Simulation summary

compound, system, method, remark, electric quadrupole coupling constant C_Q of the O-17 nucleus [MHz]
InGaZnO4 in a low-density amorphous state at 5.53 g/cm³, "O atom (bonded to 1 In, 1 Ga and 1 Zn; to 1 In, 1 Ga and 2 Zn without the defect; 3.49 Å from the defect) at interstitial H (charge +1; as a hydroxyl; nearest metals Zn at 2.3 Å, Ga at 2.5 Å, In at 2.6 Å, Zn at 2.8 Å and In at 2.9 Å)", HSE06 on r²SCAN geometries, such values missed their lab check; a learned potential made the glass, 4.36